Relaxed structures from a DFT study of SiH3Cl adsorbed on Ni/Si-terminated NiSi(111) precovered with 1.7 CH2CHCH2 per nm²

They can include metastable forms and reference structures, such as a clean host or a free molecule. Learned potentials proposed many of the starting structures, and made any amorphous part.

A slab (C6ClH13Ni42Si49), relaxed in rev-vdW-DF2 with the first 51 atoms held:
111
Lattice="12.2077 0 0 -3.6401 9.4845 0 0 0 27.5" pbc="T T F"
Si 10.925 0.632 6
Si 5.643 3.794 6
Si 0.36 6.955 6
Ni 10.224 2.833 6.214
Ni 4.942 5.995 6.214
Ni -0.341 9.156 6.214
Si 5.426 0.475 6.349
Si 0.144 3.637 6.349
Si 7.069 6.798 6.349
Si 1.746 1.488 6.425
Si 8.671 4.65 6.425
Si 3.389 7.811 6.425
Ni 3.874 2.291 6.56
Ni -1.409 5.453 6.56
Ni 5.516 8.614 6.56
Si 8.455 1.331 6.774
Si 3.172 4.492 6.774
Si -2.11 7.654 6.774
Ni 6.365 2.25 7.511
Ni 1.083 5.412 7.511
Ni 8.008 8.573 7.511
Ni -0.119 1.743 7.78
Ni 6.806 4.905 7.78
Ni 1.523 8.066 7.78
Si 9.998 2.662 8.517
Si 4.716 5.824 8.517
Si -0.567 8.985 8.517
Ni 2.372 1.702 8.731
Ni 9.297 4.863 8.731
Ni 4.015 8.025 8.731
Si 6.102 0.357 8.942
Si 4.499 2.505 8.866
Si 0.82 3.518 8.942
Si -0.783 5.667 8.866
Si 7.745 6.68 8.942
Si 6.142 8.828 8.866
Ni 8.229 1.16 9.077
Ni 2.947 4.321 9.077
Ni -2.336 7.483 9.077
Si 0.603 0.2 9.291
Si 7.528 3.361 9.291
Si 2.246 6.522 9.291
Ni 10.721 1.119 10.028
Ni 5.438 4.28 10.028
Ni 0.156 7.441 10.028
Ni 4.236 0.612 10.296
Ni -1.046 3.773 10.296
Ni 5.879 6.934 10.296
Si 2.147 1.531 11.033
Si 9.072 4.692 11.033
Si 3.789 7.854 11.033
Ni 6.721 0.587 11.229
Ni 1.449 3.747 11.257
Ni 8.339 6.889 11.28
Si 8.86 1.362 11.405
Si 3.592 4.526 11.409
Si -0.108 5.547 11.432
Si -1.72 7.664 11.427
Si 6.829 8.72 11.434
Si 5.19 2.381 11.466
Ni 0.42 0.019 11.584
Ni 7.327 3.169 11.579
Ni 2.039 6.339 11.597
Si -0.286 2.242 11.705
Si 1.377 8.559 11.726
Si 6.591 5.384 11.853
Ni 9.732 3.111 12.587
Ni 4.496 6.306 12.623
Ni -0.782 9.409 12.587
Ni 3.292 2.564 12.827
Ni -1.984 5.756 12.822
Ni 4.919 9.006 12.802
Si 6.544 0.333 13.64
Si 1.237 3.381 13.639
Si 8.24 6.606 13.645
Ni 7.557 8.864 13.645
Ni 5.778 2.555 13.692
Ni 0.458 5.595 13.652
Ni -0.527 1.895 13.834
Si 4.135 4.348 13.942
Ni 1.223 8.145 13.861
Si 1.105 0.427 14.027
Si 7.911 3.546 13.981
Si 2.554 6.313 13.995
Si -0.936 7.423 14.047
Si 9.614 1.095 14.087
Si 5.854 7.488 14.109
Ni 6.302 5.181 14.207
Si 4.178 0.914 14.251
Si -1.192 4.097 14.259
H 6.438 4.611 15.645
C 8.762 3.202 15.743
C 1.936 0.067 15.768
C 8.958 1.681 15.802
H 5.463 7.703 15.772
C -1.541 8.022 15.788
C 3.263 0.827 15.939
C 10.066 3.996 15.93
H 8.009 1.177 16.042
H -2.496 7.536 16.041
H 3.075 1.87 16.246
H 9.846 5.034 16.232
Si 5.976 6.17 16.199
H 1.216 0.393 16.541
H 8.028 3.52 16.507
H -0.787 7.705 16.532
H 9.702 1.398 16.569
H 3.893 0.357 16.715
H 10.693 3.546 16.721
H 7.111 6.612 17.056
Cl 4.378 5.685 17.431

A slab (C6ClH13Ni42Si49), relaxed in rev-vdW-DF2 with the first 51 atoms held:
111
Lattice="12.2077 0 0 -3.6401 9.4845 0 0 0 27.5" pbc="T T F"
Si 10.925 0.632 6
Si 5.643 3.794 6
Si 0.36 6.955 6
Ni 10.224 2.833 6.214
Ni 4.942 5.995 6.214
Ni -0.341 9.156 6.214
Si 5.426 0.475 6.349
Si 0.144 3.637 6.349
Si 7.069 6.798 6.349
Si 1.746 1.488 6.425
Si 8.671 4.65 6.425
Si 3.389 7.811 6.425
Ni 3.874 2.291 6.56
Ni -1.409 5.453 6.56
Ni 5.516 8.614 6.56
Si 8.455 1.331 6.774
Si 3.172 4.492 6.774
Si -2.11 7.654 6.774
Ni 6.365 2.25 7.511
Ni 1.083 5.412 7.511
Ni 8.008 8.573 7.511
Ni -0.119 1.743 7.78
Ni 6.806 4.905 7.78
Ni 1.523 8.066 7.78
Si 9.998 2.662 8.517
Si 4.716 5.824 8.517
Si -0.567 8.985 8.517
Ni 2.372 1.702 8.731
Ni 9.297 4.863 8.731
Ni 4.015 8.025 8.731
Si 6.102 0.357 8.942
Si 4.499 2.505 8.866
Si 0.82 3.518 8.942
Si -0.783 5.667 8.866
Si 7.745 6.68 8.942
Si 6.142 8.828 8.866
Ni 8.229 1.16 9.077
Ni 2.947 4.321 9.077
Ni -2.336 7.483 9.077
Si 0.603 0.2 9.291
Si 7.528 3.361 9.291
Si 2.246 6.522 9.291
Ni 10.721 1.119 10.028
Ni 5.438 4.28 10.028
Ni 0.156 7.441 10.028
Ni 4.236 0.612 10.296
Ni -1.046 3.773 10.296
Ni 5.879 6.934 10.296
Si 2.147 1.531 11.033
Si 9.072 4.692 11.033
Si 3.789 7.854 11.033
Ni 6.722 0.581 11.23
Ni 8.367 6.884 11.231
Ni 1.446 3.742 11.266
Si 8.851 1.337 11.426
Si 3.594 4.504 11.424
Si -0.107 5.546 11.426
Si -1.712 7.66 11.429
Si 5.198 2.374 11.497
Si 6.833 8.691 11.48
Ni 0.418 0.015 11.573
Ni 7.326 3.181 11.595
Ni 2.04 6.328 11.578
Si -0.292 2.235 11.716
Si 1.375 8.558 11.729
Si 6.598 5.396 11.776
Ni 4.489 6.306 12.546
Ni 9.722 3.095 12.595
Ni -0.786 9.407 12.583
Ni 3.296 2.584 12.84
Ni -1.983 5.751 12.817
Ni 4.952 8.943 12.856
Si 6.562 0.32 13.644
Ni 0.478 5.578 13.634
Si 8.215 6.56 13.623
Ni 5.787 2.55 13.73
Si 1.237 3.361 13.652
Ni 7.526 8.846 13.687
Ni -0.537 1.884 13.844
Ni 1.245 8.119 13.862
Si 1.08 0.389 14.037
Si 7.919 3.562 14.043
Si 4.217 4.362 14.015
Ni 6.339 5.128 13.956
Si 2.591 6.28 13.951
Si -0.922 7.407 14.03
Si 9.591 1.09 14.105
Si 4.186 0.904 14.239
Si 5.899 7.33 14.201
Si -1.19 4.096 14.257
C 1.946 0.031 15.763
C 8.972 1.696 15.83
C 8.784 3.219 15.776
C -1.531 7.988 15.773
C 3.275 0.785 15.929
C 10.095 4.006 15.943
H -2.487 7.499 16.017
H 8.025 1.194 16.084
H 9.881 5.047 16.241
H 3.091 1.823 16.25
H 1.238 0.356 16.545
H 8.055 3.549 16.538
H -0.782 7.666 16.522
H 9.727 1.406 16.584
H 2.693 4.217 16.649
H 3.908 0.307 16.697
H 10.726 3.557 16.728
H 0.599 5.414 17.102
Si 1.666 4.548 17.672
Cl 0.789 2.767 18.292
H 2.289 5.187 18.863

A slab (C6ClH13Ni42Si49), relaxed in rev-vdW-DF2 with the first 51 atoms held:
111
Lattice="12.2077 0 0 -3.6401 9.4845 0 0 0 27.5" pbc="T T F"
Si 10.925 0.632 6
Si 5.643 3.794 6
Si 0.36 6.955 6
Ni 10.224 2.833 6.214
Ni 4.942 5.995 6.214
Ni -0.341 9.156 6.214
Si 5.426 0.475 6.349
Si 0.144 3.637 6.349
Si 7.069 6.798 6.349
Si 1.746 1.488 6.425
Si 8.671 4.65 6.425
Si 3.389 7.811 6.425
Ni 3.874 2.291 6.56
Ni -1.409 5.453 6.56
Ni 5.516 8.614 6.56
Si 8.455 1.331 6.774
Si 3.172 4.492 6.774
Si -2.11 7.654 6.774
Ni 6.365 2.25 7.511
Ni 1.083 5.412 7.511
Ni 8.008 8.573 7.511
Ni -0.119 1.743 7.78
Ni 6.806 4.905 7.78
Ni 1.523 8.066 7.78
Si 9.998 2.662 8.517
Si 4.716 5.824 8.517
Si -0.567 8.985 8.517
Ni 2.372 1.702 8.731
Ni 9.297 4.863 8.731
Ni 4.015 8.025 8.731
Si 6.102 0.357 8.942
Si 4.499 2.505 8.866
Si 0.82 3.518 8.942
Si -0.783 5.667 8.866
Si 7.745 6.68 8.942
Si 6.142 8.828 8.866
Ni 8.229 1.16 9.077
Ni 2.947 4.321 9.077
Ni -2.336 7.483 9.077
Si 0.603 0.2 9.291
Si 7.528 3.361 9.291
Si 2.246 6.522 9.291
Ni 10.721 1.119 10.028
Ni 5.438 4.28 10.028
Ni 0.156 7.441 10.028
Ni 4.236 0.612 10.296
Ni -1.046 3.773 10.296
Ni 5.879 6.934 10.296
Si 2.147 1.531 11.033
Si 9.072 4.692 11.033
Si 3.789 7.854 11.033
Ni 6.717 0.576 11.233
Ni 8.369 6.887 11.231
Ni 1.441 3.745 11.268
Si 8.848 1.343 11.422
Si 3.596 4.497 11.422
Si -0.119 5.548 11.42
Si -1.709 7.67 11.431
Si 5.197 2.373 11.496
Si 6.829 8.694 11.473
Ni 0.413 0.016 11.571
Ni 7.324 3.182 11.598
Ni 2.034 6.315 11.555
Si -0.295 2.236 11.713
Si 6.605 5.396 11.772
Si 1.37 8.553 11.78
Ni 4.494 6.301 12.53
Ni 9.716 3.1 12.599
Ni -0.788 9.415 12.597
Ni 3.288 2.596 12.829
Ni -1.984 5.764 12.821
Ni 4.948 8.951 12.851
Si 6.561 0.342 13.631
Ni 0.471 5.586 13.627
Si 8.215 6.568 13.625
Ni 5.781 2.559 13.737
Si 1.225 3.365 13.65
Ni 7.507 8.851 13.682
Ni -0.552 1.892 13.839
Si 2.596 6.262 13.88
Si 1.048 0.381 14.017
Si 7.922 3.571 14.047
Si 4.219 4.362 14.032
Ni 6.338 5.13 13.952
Si -0.926 7.423 14.043
Ni 1.257 8.146 13.962
Si 9.576 1.097 14.109
Si 5.896 7.328 14.169
Si 4.146 0.956 14.254
Si -1.194 4.103 14.257
C 1.888 0.063 15.757
C 8.957 1.702 15.836
C 8.782 3.228 15.785
C -1.567 8.019 15.777
C 3.178 0.882 15.923
C 10.099 4.007 15.948
H 1.399 8.254 15.925
H -2.528 7.531 16.005
H 8.006 1.208 16.086
H 2.925 1.93 16.161
H 9.892 5.046 16.257
H 1.154 0.372 16.523
H 8.056 3.562 16.547
H 9.705 1.401 16.592
H -0.845 7.701 16.555
H 10.737 3.55 16.726
H 3.798 0.498 16.75
H 1.437 6.098 17.102
Si 1.892 7.513 17.149
Cl 3.961 7.577 17.099
H 1.454 8.195 18.401

A slab (C6ClH13Ni42Si49), relaxed in rev-vdW-DF2 with the first 51 atoms held:
111
Lattice="12.2077 0 0 -3.6401 9.4845 0 0 0 27.5" pbc="T T F"
Si 10.925 0.632 6
Si 5.643 3.794 6
Si 0.36 6.955 6
Ni 10.224 2.833 6.214
Ni 4.942 5.995 6.214
Ni -0.341 9.156 6.214
Si 5.426 0.475 6.349
Si 0.144 3.637 6.349
Si 7.069 6.798 6.349
Si 1.746 1.488 6.425
Si 8.671 4.65 6.425
Si 3.389 7.811 6.425
Ni 3.874 2.291 6.56
Ni -1.409 5.453 6.56
Ni 5.516 8.614 6.56
Si 8.455 1.331 6.774
Si 3.172 4.492 6.774
Si -2.11 7.654 6.774
Ni 6.365 2.25 7.511
Ni 1.083 5.412 7.511
Ni 8.008 8.573 7.511
Ni -0.119 1.743 7.78
Ni 6.806 4.905 7.78
Ni 1.523 8.066 7.78
Si 9.998 2.662 8.517
Si 4.716 5.824 8.517
Si -0.567 8.985 8.517
Ni 2.372 1.702 8.731
Ni 9.297 4.863 8.731
Ni 4.015 8.025 8.731
Si 6.102 0.357 8.942
Si 4.499 2.505 8.866
Si 0.82 3.518 8.942
Si -0.783 5.667 8.866
Si 7.745 6.68 8.942
Si 6.142 8.828 8.866
Ni 8.229 1.16 9.077
Ni 2.947 4.321 9.077
Ni -2.336 7.483 9.077
Si 0.603 0.2 9.291
Si 7.528 3.361 9.291
Si 2.246 6.522 9.291
Ni 10.721 1.119 10.028
Ni 5.438 4.28 10.028
Ni 0.156 7.441 10.028
Ni 4.236 0.612 10.296
Ni -1.046 3.773 10.296
Ni 5.879 6.934 10.296
Si 2.147 1.531 11.033
Si 9.072 4.692 11.033
Si 3.789 7.854 11.033
Ni 6.722 0.581 11.23
Ni 8.366 6.885 11.236
Ni 1.446 3.742 11.266
Si 8.851 1.339 11.423
Si 3.595 4.5 11.427
Si -0.107 5.546 11.426
Si -1.712 7.66 11.43
Si 5.199 2.374 11.496
Si 6.834 8.694 11.477
Ni 0.419 0.015 11.574
Ni 7.328 3.18 11.596
Ni 2.041 6.327 11.579
Si -0.291 2.235 11.712
Si 1.376 8.557 11.728
Si 6.598 5.395 11.773
Ni 4.483 6.302 12.547
Ni 9.724 3.094 12.595
Ni -0.784 9.406 12.583
Ni 3.298 2.582 12.838
Ni -1.98 5.75 12.82
Ni 4.952 8.946 12.851
Si 6.565 0.319 13.645
Si 1.238 3.358 13.65
Ni 0.477 5.577 13.635
Si 8.22 6.553 13.632
Ni 5.791 2.55 13.731
Ni 7.529 8.841 13.687
Ni -0.535 1.878 13.84
Ni 1.251 8.116 13.862
Si 1.083 0.387 14.036
Si 7.928 3.567 14.046
Si 4.216 4.355 14.027
Ni 6.338 5.121 13.951
Si 2.588 6.267 13.963
Si -0.918 7.41 14.031
Si 9.591 1.09 14.101
Si 4.191 0.904 14.236
Si 5.901 7.323 14.166
Si -1.183 4.09 14.256
C 1.952 0.038 15.763
C 8.968 1.695 15.828
C 8.793 3.22 15.779
C -1.521 7.995 15.775
C 3.279 0.797 15.926
C 10.113 3.993 15.945
H -2.473 7.502 16.024
H 8.018 1.2 16.082
H 3.094 1.84 16.235
H 9.911 5.03 16.258
H 1.243 0.359 16.547
H 8.068 3.554 16.542
H -0.769 7.674 16.521
H 9.723 1.406 16.584
H 3.912 0.326 16.698
H 10.749 3.531 16.72
H 5.405 8.001 17.118
H 7.623 9.033 17.143
Cl 7.595 6.205 17.8
Si 6.71 8.08 17.829
H 6.516 8.464 19.254

A slab (C6ClH13Ni42Si49), relaxed in rev-vdW-DF2 with the first 51 atoms held:
111
Lattice="12.2077 0 0 -3.6401 9.4845 0 0 0 27.5" pbc="T T F"
Si 10.925 0.632 6
Si 5.643 3.794 6
Si 0.36 6.955 6
Ni 10.224 2.833 6.214
Ni 4.942 5.995 6.214
Ni -0.341 9.156 6.214
Si 5.426 0.475 6.349
Si 0.144 3.637 6.349
Si 7.069 6.798 6.349
Si 1.746 1.488 6.425
Si 8.671 4.65 6.425
Si 3.389 7.811 6.425
Ni 3.874 2.291 6.56
Ni -1.409 5.453 6.56
Ni 5.516 8.614 6.56
Si 8.455 1.331 6.774
Si 3.172 4.492 6.774
Si -2.11 7.654 6.774
Ni 6.365 2.25 7.511
Ni 1.083 5.412 7.511
Ni 8.008 8.573 7.511
Ni -0.119 1.743 7.78
Ni 6.806 4.905 7.78
Ni 1.523 8.066 7.78
Si 9.998 2.662 8.517
Si 4.716 5.824 8.517
Si -0.567 8.985 8.517
Ni 2.372 1.702 8.731
Ni 9.297 4.863 8.731
Ni 4.015 8.025 8.731
Si 6.102 0.357 8.942
Si 4.499 2.505 8.866
Si 0.82 3.518 8.942
Si -0.783 5.667 8.866
Si 7.745 6.68 8.942
Si 6.142 8.828 8.866
Ni 8.229 1.16 9.077
Ni 2.947 4.321 9.077
Ni -2.336 7.483 9.077
Si 0.603 0.2 9.291
Si 7.528 3.361 9.291
Si 2.246 6.522 9.291
Ni 10.721 1.119 10.028
Ni 5.438 4.28 10.028
Ni 0.156 7.441 10.028
Ni 4.236 0.612 10.296
Ni -1.046 3.773 10.296
Ni 5.879 6.934 10.296
Si 2.147 1.531 11.033
Si 9.072 4.692 11.033
Si 3.789 7.854 11.033
Ni 6.715 0.591 11.231
Ni 8.372 6.883 11.2
Ni 1.444 3.747 11.263
Si 8.85 1.357 11.404
Si 3.587 4.531 11.41
Si -0.117 5.549 11.439
Si -1.712 7.673 11.42
Si 5.184 2.384 11.463
Si 6.836 8.693 11.476
Ni 0.413 0.017 11.587
Ni 7.319 3.186 11.582
Ni 2.033 6.336 11.583
Si -0.297 2.239 11.715
Si 1.371 8.561 11.732
Si 6.595 5.408 11.848
Ni 9.707 3.107 12.597
Ni 4.503 6.326 12.602
Ni -0.794 9.418 12.59
Ni 3.291 2.588 12.834
Ni -2 5.777 12.82
Ni 4.926 8.981 12.805
Si 6.547 0.315 13.639
Si 1.224 3.388 13.646
Si 8.22 6.685 13.553
Ni 5.77 2.53 13.685
Ni 0.455 5.6 13.657
Ni 7.521 8.903 13.694
Ni -0.553 1.919 13.848
Ni 1.215 8.135 13.863
Si 1.08 0.44 14.037
Si 7.865 3.485 14.005
Si 4.194 4.361 13.952
Si 2.567 6.307 13.967
Si 9.58 1.097 14.103
Si -0.95 7.431 14.053
Ni 6.332 5.211 14.157
Si 5.835 7.496 14.228
Si 4.166 0.909 14.253
Si -1.228 4.123 14.265
H 7.056 5.201 15.49
C 1.922 0.074 15.771
C 8.947 1.681 15.825
C 8.733 3.198 15.761
C -1.571 8.028 15.785
C 3.257 0.82 15.941
C 10.025 4.014 15.934
H -2.535 7.551 16.022
H 8.009 1.166 16.082
H 9.787 5.051 16.226
H 3.087 1.863 16.257
Si 5.549 5.749 16.314
H 4.135 6.27 16.273
H 1.209 0.404 16.548
H 7.991 3.51 16.517
H -0.833 7.699 16.54
H 9.708 1.407 16.577
H 3.885 0.342 16.713
H 10.655 3.584 16.732
H 6.366 6.616 17.219
Cl 5.318 3.953 17.437

A slab (C6ClH13Ni42Si49), relaxed in rev-vdW-DF2 with the first 51 atoms held:
111
Lattice="12.2077 0 0 -3.6401 9.4845 0 0 0 27.5" pbc="T T F"
Si 10.925 0.632 6
Si 5.643 3.794 6
Si 0.36 6.955 6
Ni 10.224 2.833 6.214
Ni 4.942 5.995 6.214
Ni -0.341 9.156 6.214
Si 5.426 0.475 6.349
Si 0.144 3.637 6.349
Si 7.069 6.798 6.349
Si 1.746 1.488 6.425
Si 8.671 4.65 6.425
Si 3.389 7.811 6.425
Ni 3.874 2.291 6.56
Ni -1.409 5.453 6.56
Ni 5.516 8.614 6.56
Si 8.455 1.331 6.774
Si 3.172 4.492 6.774
Si -2.11 7.654 6.774
Ni 6.365 2.25 7.511
Ni 1.083 5.412 7.511
Ni 8.008 8.573 7.511
Ni -0.119 1.743 7.78
Ni 6.806 4.905 7.78
Ni 1.523 8.066 7.78
Si 9.998 2.662 8.517
Si 4.716 5.824 8.517
Si -0.567 8.985 8.517
Ni 2.372 1.702 8.731
Ni 9.297 4.863 8.731
Ni 4.015 8.025 8.731
Si 6.102 0.357 8.942
Si 4.499 2.505 8.866
Si 0.82 3.518 8.942
Si -0.783 5.667 8.866
Si 7.745 6.68 8.942
Si 6.142 8.828 8.866
Ni 8.229 1.16 9.077
Ni 2.947 4.321 9.077
Ni -2.336 7.483 9.077
Si 0.603 0.2 9.291
Si 7.528 3.361 9.291
Si 2.246 6.522 9.291
Ni 10.721 1.119 10.028
Ni 5.438 4.28 10.028
Ni 0.156 7.441 10.028
Ni 4.236 0.612 10.296
Ni -1.046 3.773 10.296
Ni 5.879 6.934 10.296
Si 2.147 1.531 11.033
Si 9.072 4.692 11.033
Si 3.789 7.854 11.033
Ni 6.722 0.58 11.231
Ni 8.366 6.884 11.232
Ni 1.447 3.743 11.268
Si 8.852 1.336 11.428
Si 3.596 4.503 11.428
Si -0.11 5.545 11.426
Si -1.712 7.66 11.429
Si 5.198 2.374 11.497
Si 6.833 8.691 11.481
Ni 0.418 0.015 11.573
Ni 7.327 3.18 11.596
Ni 2.038 6.324 11.57
Si -0.291 2.235 11.713
Si 1.376 8.557 11.727
Si 6.597 5.395 11.776
Ni 9.722 3.094 12.597
Ni 4.488 6.307 12.551
Ni -0.788 9.406 12.583
Ni 3.297 2.584 12.84
Ni -1.983 5.751 12.82
Ni 4.953 8.941 12.859
Si 6.56 0.312 13.644
Ni 0.477 5.578 13.636
Si 8.215 6.559 13.626
Ni 5.79 2.548 13.73
Si 1.236 3.358 13.651
Ni 7.527 8.844 13.689
Ni -0.536 1.88 13.841
Si 2.589 6.284 13.93
Ni 1.237 8.119 13.858
Si 1.08 0.387 14.037
Si 7.924 3.565 14.046
Si 4.216 4.359 14.023
Ni 6.339 5.126 13.957
Si -0.925 7.407 14.035
Si 9.591 1.088 14.105
Si 4.186 0.905 14.237
Si 5.902 7.329 14.202
Si -1.186 4.091 14.256
C 1.947 0.037 15.765
C 8.964 1.692 15.829
C 8.789 3.217 15.781
C -1.532 7.993 15.779
C 3.279 0.787 15.929
C 10.107 3.993 15.947
H -2.488 7.505 16.024
H 8.012 1.197 16.075
H 3.102 1.827 16.251
H 9.903 5.032 16.259
H 1.237 0.361 16.548
H 8.063 3.55 16.545
H -0.782 7.673 16.527
H 9.711 1.39 16.587
H 3.915 0.304 16.693
H 10.742 3.532 16.725
H 2.406 4.124 16.774
H 0.496 5.609 17.152
Cl 3.099 6.894 17.375
Si 1.865 5.24 17.598
H 1.869 4.876 19.041

A slab (C6ClH13Ni42Si49), relaxed in rev-vdW-DF2 with the first 51 atoms held:
111
Lattice="12.2077 0 0 -3.6401 9.4845 0 0 0 27.5" pbc="T T F"
Si 10.925 0.632 6
Si 5.643 3.794 6
Si 0.36 6.955 6
Ni 10.224 2.833 6.214
Ni 4.942 5.995 6.214
Ni -0.341 9.156 6.214
Si 5.426 0.475 6.349
Si 0.144 3.637 6.349
Si 7.069 6.798 6.349
Si 1.746 1.488 6.425
Si 8.671 4.65 6.425
Si 3.389 7.811 6.425
Ni 3.874 2.291 6.56
Ni -1.409 5.453 6.56
Ni 5.516 8.614 6.56
Si 8.455 1.331 6.774
Si 3.172 4.492 6.774
Si -2.11 7.654 6.774
Ni 6.365 2.25 7.511
Ni 1.083 5.412 7.511
Ni 8.008 8.573 7.511
Ni -0.119 1.743 7.78
Ni 6.806 4.905 7.78
Ni 1.523 8.066 7.78
Si 9.998 2.662 8.517
Si 4.716 5.824 8.517
Si -0.567 8.985 8.517
Ni 2.372 1.702 8.731
Ni 9.297 4.863 8.731
Ni 4.015 8.025 8.731
Si 6.102 0.357 8.942
Si 4.499 2.505 8.866
Si 0.82 3.518 8.942
Si -0.783 5.667 8.866
Si 7.745 6.68 8.942
Si 6.142 8.828 8.866
Ni 8.229 1.16 9.077
Ni 2.947 4.321 9.077
Ni -2.336 7.483 9.077
Si 0.603 0.2 9.291
Si 7.528 3.361 9.291
Si 2.246 6.522 9.291
Ni 10.721 1.119 10.028
Ni 5.438 4.28 10.028
Ni 0.156 7.441 10.028
Ni 4.236 0.612 10.296
Ni -1.046 3.773 10.296
Ni 5.879 6.934 10.296
Si 2.147 1.531 11.033
Si 9.072 4.692 11.033
Si 3.789 7.854 11.033
Ni 6.722 0.58 11.231
Ni 8.366 6.883 11.233
Ni 1.446 3.742 11.268
Si 8.851 1.337 11.427
Si 3.595 4.503 11.427
Si -0.109 5.546 11.426
Si -1.713 7.661 11.429
Si 5.199 2.374 11.496
Si 6.833 8.692 11.482
Ni 0.418 0.015 11.572
Ni 7.327 3.181 11.595
Ni 2.04 6.326 11.578
Si -0.293 2.235 11.714
Si 1.375 8.557 11.73
Si 6.595 5.396 11.778
Ni 9.721 3.095 12.597
Ni 4.485 6.304 12.552
Ni -0.786 9.406 12.583
Ni 3.298 2.584 12.837
Ni -1.983 5.752 12.819
Ni 4.952 8.942 12.859
Si 6.564 0.321 13.646
Ni 0.476 5.578 13.635
Si 8.215 6.559 13.626
Ni 5.789 2.551 13.732
Si 1.237 3.36 13.652
Ni 7.526 8.843 13.689
Ni -0.536 1.881 13.842
Ni 1.247 8.118 13.864
Si 1.079 0.385 14.035
Si 7.923 3.562 14.05
Si 4.217 4.358 14.025
Ni 6.339 5.126 13.958
Si 2.587 6.269 13.959
Si -0.921 7.411 14.03
Si 9.591 1.089 14.106
Si 4.187 0.905 14.237
Si 5.899 7.329 14.202
Si -1.187 4.092 14.256
C 1.945 0.038 15.763
C 8.969 1.692 15.832
C 8.792 3.216 15.784
C -1.52 7.994 15.777
C 3.27 0.801 15.926
C 10.106 3.998 15.947
H -2.472 7.5 16.028
H 8.02 1.194 16.085
H 3.082 1.844 16.232
H 9.899 5.038 16.254
H 1.232 0.356 16.546
H 8.065 3.548 16.548
H -0.762 7.678 16.517
H 9.722 1.393 16.585
H 3.909 0.331 16.694
H 10.745 3.543 16.724
Cl 2.725 8.278 17.579
H 0.356 8.162 19.248
Si 1.828 8.252 19.447
H 5.818 0.024 20.16
H 2.326 7.069 20.195

A slab (C6ClH13Ni42Si49), relaxed in rev-vdW-DF2 with the first 51 atoms held:
111
Lattice="12.2077 0 0 -3.6401 9.4845 0 0 0 27.5" pbc="T T F"
Si 10.925 0.632 6
Si 5.643 3.794 6
Si 0.36 6.955 6
Ni 10.224 2.833 6.214
Ni 4.942 5.995 6.214
Ni -0.341 9.156 6.214
Si 5.426 0.475 6.349
Si 0.144 3.637 6.349
Si 7.069 6.798 6.349
Si 1.746 1.488 6.425
Si 8.671 4.65 6.425
Si 3.389 7.811 6.425
Ni 3.874 2.291 6.56
Ni -1.409 5.453 6.56
Ni 5.516 8.614 6.56
Si 8.455 1.331 6.774
Si 3.172 4.492 6.774
Si -2.11 7.654 6.774
Ni 6.365 2.25 7.511
Ni 1.083 5.412 7.511
Ni 8.008 8.573 7.511
Ni -0.119 1.743 7.78
Ni 6.806 4.905 7.78
Ni 1.523 8.066 7.78
Si 9.998 2.662 8.517
Si 4.716 5.824 8.517
Si -0.567 8.985 8.517
Ni 2.372 1.702 8.731
Ni 9.297 4.863 8.731
Ni 4.015 8.025 8.731
Si 6.102 0.357 8.942
Si 4.499 2.505 8.866
Si 0.82 3.518 8.942
Si -0.783 5.667 8.866
Si 7.745 6.68 8.942
Si 6.142 8.828 8.866
Ni 8.229 1.16 9.077
Ni 2.947 4.321 9.077
Ni -2.336 7.483 9.077
Si 0.603 0.2 9.291
Si 7.528 3.361 9.291
Si 2.246 6.522 9.291
Ni 10.721 1.119 10.028
Ni 5.438 4.28 10.028
Ni 0.156 7.441 10.028
Ni 4.236 0.612 10.296
Ni -1.046 3.773 10.296
Ni 5.879 6.934 10.296
Si 2.147 1.531 11.033
Si 9.072 4.692 11.033
Si 3.789 7.854 11.033
Ni 6.724 0.582 11.22
Ni 8.366 6.887 11.232
Ni 1.449 3.746 11.267
Si 8.852 1.337 11.422
Si 3.598 4.505 11.429
Si -0.108 5.547 11.424
Si -1.711 7.661 11.427
Si 5.198 2.372 11.5
Si 6.83 8.689 11.481
Ni 0.419 0.009 11.572
Ni 7.332 3.173 11.591
Ni 2.042 6.326 11.574
Si -0.288 2.237 11.709
Si 1.38 8.562 11.728
Si 6.598 5.391 11.78
Ni 4.493 6.308 12.548
Ni 9.727 3.095 12.595
Ni -0.776 9.41 12.578
Ni 3.301 2.587 12.849
Ni -1.981 5.754 12.823
Ni 4.95 8.95 12.858
Si 6.57 0.337 13.637
Si 1.239 3.359 13.65
Ni 0.478 5.578 13.633
Si 8.213 6.563 13.622
Ni 5.794 2.563 13.735
Ni 7.534 8.854 13.688
Ni -0.536 1.887 13.836
Ni 1.262 8.121 13.861
Si 1.091 0.402 14.031
Si 7.927 3.572 14.044
Si 4.226 4.367 14.032
Ni 6.345 5.145 13.967
Si 2.591 6.267 13.961
Si -0.909 7.414 14.023
Si 9.59 1.092 14.1
Si 4.196 0.908 14.245
Si 5.901 7.35 14.204
Si -1.184 4.099 14.26
C 1.948 0.037 15.76
C 8.971 1.697 15.827
C 8.792 3.221 15.781
C -1.532 7.994 15.761
C 3.279 0.788 15.931
C 10.107 4.002 15.947
H -2.491 7.506 15.995
H 8.023 1.203 16.085
H 3.101 1.827 16.252
H 9.898 5.041 16.253
H 1.237 0.356 16.542
H 8.063 3.547 16.543
H -0.789 7.666 16.512
H 9.724 1.4 16.578
H 3.906 0.307 16.701
H 10.741 3.547 16.728
Cl 5.849 2.338 18.227
H 7.054 4.901 18.859
Si 6.102 3.954 19.498
H 4.779 4.597 19.706
H 6.647 3.456 20.788
